DFT results

the gas-phase dissociative ionization e⁻ + Y(SMe)3 → Y(SMe)2⁺ + SMe + 2 e⁻ by r²SCAN-D4//ωB97X-D3(BJ) (remark: not checked against measurements) => thermochemical threshold at 0 K 9.47 eV
gas-phase dissociative ionization e⁻ + MgMe(NH2) → MgMe⁺ + NH2 + 2 e⁻ by CCSD(T)//ωB97X-D3(BJ) (remark: not checked against measurements) => thermochemical threshold at 0 K 10.24 eV
the gas-phase dissociative electron attachment e⁻ + PGMEA → CH3CHOC(O)CH3 + CH2OMe⁻ (rearranged), parent molecule: 1-methoxy-2-propyl acetate by B2GP-PLYP-D3(BJ)//ωB97X-D3(BJ) (remark: not checked against measurements) => thermochemical threshold at 0 K 1.73 eV
electron-impact fragmentation of RhF2(NH2) gas into the cation RhF(NH2)⁺ and the atomic anion F⁻ by CCSD(T)//ωB97X-D3(BJ) (remark: not checked against measurements; a ground state's spin is unsure) => thermochemical threshold at 0 K 9.26 eV
the gas-phase ion-pair formation e⁻ + TeEtF → TeF⁻ + C2H5⁺ + e⁻ by ωB97M-V//ωB97X-D3(BJ) (remark: not checked against measurements) => thermochemical threshold at 0 K 8.09 eV
electron-impact fragmentation of PHF2 gas into the cation PF2⁺ and the atomic anion H⁻ by r²SCAN-D4//ωB97X-D3(BJ) (remark: not checked against measurements) => thermochemical threshold at 0 K 11.35 eV
gas-phase ion-pair formation e⁻ + AlCl(OEt) → AlCl⁻ + OEt⁺ (rearranged) + e⁻ by B2GP-PLYP-D3(BJ)//ωB97X-D3(BJ) (remark: not checked against measurements) => thermochemical threshold at 0 K 9.07 eV
H⁻ + WH3⁺ (rearranged) ion-pair channel of gas-phase WH4 under electron impact by B2GP-PLYP-D3(BJ)//ωB97X-D3(BJ) (remark: not checked against measurements; a ground state's spin is unsure) => thermochemical threshold at 0 K 10.93 eV
electron-impact fragmentation of HfCl2(NH2)2 gas into the cation HfCl(NH2)2⁺ and the atomic anion Cl⁻ by CCSD(T)//ωB97X-D3(BJ) (remark: not checked against measurements) => thermochemical threshold at 0 K 8.30 eV
gas-phase dissociative electron attachment e⁻ + Mo(NtBu)H2 → MoH2⁻ + NtBu by PBE0-D3(BJ)//ωB97X-D3(BJ) (remark: not checked against measurements) => thermochemical threshold at 0 K 3.28 eV
gas-phase dissociative electron attachment e⁻ + SnMe2(NMe2) → SnMe2⁻ + NMe2 by B2GP-PLYP-D3(BJ)//ωB97X-D3(BJ) (remark: not checked against measurements) => thermochemical threshold at 0 K 0.88 eV
electron-impact fragmentation of SnF4(OH2) gas into the cation SnF3(OH2)⁺ and the atomic anion F⁻ by B2GP-PLYP-D3(BJ)//ωB97X-D3(BJ) (remark: not checked against measurements) => thermochemical threshold at 0 K 9.59 eV
the gas-phase dissociative electron attachment e⁻ + MgI → Mg + I⁻ by CCSD(T)//ωB97X-D3(BJ) (remark: not checked against measurements) => thermochemical threshold at 0 K -1.09 eV
gas-phase dissociative electron attachment e⁻ + BCl2(OiPr) → BCl(OiPr)⁻ (as loosely held pieces) + Cl by PBE0-D3(BJ)//ωB97X-D3(BJ) (remark: not checked against measurements) => thermochemical threshold at 0 K 4.19 eV
the gas-phase dissociative electron attachment e⁻ + BF3(OH2) → BF3⁻ + H2O by B2GP-PLYP-D3(BJ)//ωB97X-D3(BJ) (remark: not checked against measurements) => thermochemical threshold at 0 K 0.87 eV
the gas-phase ion-pair formation e⁻ + SnMe3Br → SnMe2Br⁺ + CH3⁻ + e⁻ by CCSD(T)//ωB97X-D3(BJ) (remark: not checked against measurements) => thermochemical threshold at 0 K 9.83 eV